Computed values

NbCuSe2 (space group P63mc), neutral Nb vacancy, 32-atom cell; MS1; N(E) within ~0.4 eV of EF: 0.254 states/eV per atom
GeSi₅C₆ (space group Cm, monoclinic); SCAN+rVV10; N(E) within ~0.4 eV of EF: 0.074 states/eV per atom
Sn₆GeSi₅ (space group Pm, monoclinic), antimony substituting for silicon (site 3 of 5), 1 in 10; r2SCAN; N(E) within ~0.4 eV of EF: 0.153 states/eV per atom
Ti3Cr2C2N3 (space group R-3m), neutral N vacancy (next to 6 Ti), 40-atom cell; PBEsol; N(E) within ~0.4 eV of EF: 0.598 states/eV per atom; degree of spin polarisation around EF: 35.19 %; net spin magnetic moment per cell: 12.43 μB; maximum site-projected spin moment: 1.538 μB